Computed values

At the transition-state theory on rev-vdW-DF2//r2SCAN+rVV10 level, the etch step (*Ge)2(*GeH)Ge(OH) + HCl(g) → (*Ge)2(*GeH)GeCl + H2O(g) (HCl replacing OH) on Ge(100)-2×1 with each dimer capped by one OH and one H and all OH aligned along one side of the row (at the Ge initially bonded to O at 1.80 Å and to Ge at 2.44, 2.45 and 2.52 Å, breaking its 1.80 Å bond, 1.28 nm² cell) (remark: r2SCAN+rVV10 missed its lab check on barriers; a higher saddle may lie on the way; a proton is already shared or passed in the adsorbed state; the saddle covers only a later part of the step) shows a log₁₀[k(25 °C)/s⁻¹] for reaction from the adsorbed complex of 9.9, a log₁₀[k(250 °C)/s⁻¹] for reaction from the adsorbed complex of 11.2 and a log₁₀[k(600 °C)/s⁻¹] for reaction from the adsorbed complex of 12.0.
At the transition-state theory on r2SCAN+rVV10 level, the reaction O-H* + FeCp2 → O-Fe(C5H5)* + CpH (first ligand exchange) on α-cristobalite SiO2(101) with 4.9 single silanols per nm² (1.63 nm² cell) (remark: this method missed its lab check on barriers; a higher saddle may lie on the way; a spin crossing wasn't calculated; a structure isn't fully relaxed; its electronic state is in doubt; the path was followed in a higher electronic state) shows a lg(k/s⁻¹), adsorbed state → TS, at 100 °C of -14.4, a lg(k/s⁻¹), adsorbed state → TS, at 200 °C of -8.6, a lg(k/s⁻¹), adsorbed state → TS, at 300 °C of -4.7 and a lg(k/s⁻¹), adsorbed state → TS, at 400 °C of -2.0.
According to transition-state theory on RPBE//r2SCAN+rVV10, the reaction PH2C(CH3)3(g) → PHC(CH3)3* + H* (dissociative adsorption) at facing atoms of two dimer rows (bare Si and bare Si) on 2×1-reconstructed clean Si(001) (2.36 nm² simulation cell) (remark: r2SCAN+rVV10 missed its lab check on barriers; a state with two lone dangling bonds may have a lower, spin-polarized form) has a lg(k/s⁻¹), adsorbed state → TS, at 400 °C of 9.6, a lg(k/s⁻¹), adsorbed state → TS, at 600 °C of 10.4, a lg(k/s⁻¹), adsorbed state → TS, at 800 °C of 10.9 and a lg(k/s⁻¹), adsorbed state → TS, at 1000 °C of 11.3.
At the transition-state theory on HSE06-D3(BJ)//r2SCAN+rVV10 with a ωB97M-V cluster correction level, the reaction N-Ti(NMe2)3* + N2H4 → N-Ti(NMe2)2(NHNH2)* + HNMe2 (co-reactant's ligand exchange; following N-H* + Ti(NMe2)4 → N-Ti(NMe2)3* + HNMe2; the grafted Ti is bonded to one NH of the surface) on β-Si3N4(0001) functionalized with 6.0 NH2 and 6.0 NH per square nanometer (computational cell spanning 1.50 nm^2) (remark: r2SCAN+rVV10 missed its lab check on barriers) shows a log10(k_f/s⁻¹) at 300 °C starting from the adsorbed pre-reaction complex of 4.6 and a log10(k_f/s⁻¹) at 400 °C starting from the adsorbed pre-reaction complex of 5.9.